In the lab, unstrained SiO2 (high tridymite, P63/mmc) shows a density of 2.2 g/cm³ (high-temperature form). In the lab, unstrained SiO2 (high-tridymite, hexagonal, P63/mmc) shows a = 5.03, c = 8.22 Å. DFT (PBEsol) gives high tridymite (SiO<sub>2</sub>) (-3% uniaxial deformation along [1-100]) a lattice parameter a of 5.156 Å, a c lattice constant of 8.621 Å, a ρ<sub>calc</sub> of 1.967 g/cc, an average nearest-neighbour interatomic distance of 1.601 Å, a shortest Si–neighbor distance in the first coordination shell of 1.596 Å and a longest Si–X distance (X = first-shell neighbor) of 1.608 Å.